{"compound": "Hf4SnPbAs6", "space_group": "I-42m, no. 121", "system": "(100) biaxial strain, ε = +0.8%", "method": "r2SCAN", "volume per atom [Å³/atom]": 20.7}